Computed values

β-ZrF4 (-111) facet, reaction Zr* + 4 F* + 3 SiCl4(g) → Zr vacancy + ZrFCl3(g) + 3 SiFCl3(g) at a top Zr atom (originally bonded to 6 F), 1.80 nm² surface cell; ωB97M-V//r2SCAN+rVV10 (remark: r2SCAN+rVV10 missed its lab check on which materials etch); net reaction energy per atom removed 1.84 eV
crystalline HfF4 (C2/c), etch reaction HfF4(s) + 2 Hacac(g) → HfF2(acac)2(g) + 2 HF(g); RPBE//r2SCAN+rVV10 (remark: only r2SCAN+rVV10 has a lab check's verdict); net reaction energy per atom removed 0.67 eV
F-terminated β-Ga2O3(010) (11.6 F/nm²), reaction Ga* + 3 F* + 2 CH3SH(g) → Ga vacancy + GaF(SCH3)2(g) + 2 HF(g) at a top Ga atom (originally bonded to 3 F and 2 O), 1.37 nm² surface cell; rev-vdW-DF2//r2SCAN+rVV10 (remark: r2SCAN+rVV10 missed its lab check on which materials etch; the surface is metastable, as it has a lower form); net reaction energy per atom removed 3.53 eV
surface-chlorinated monoclinic HfO2(-111) (Cl coverage: 9.2 atoms/nm²), reaction Hf* + 4 Cl* + 2 CH3OH(g) → Hf vacancy + HfCl2(OCH3)2(g) + 2 HCl(g) at a top Hf atom (originally bonded to 4 O and 3 Cl), 1.31 nm² surface cell; r2SCAN+rVV10 (remark: this method missed its lab check on which materials etch; includes the strain of a crowded layer; may include a rearrangement of the surface); net reaction energy per atom removed 1.76 eV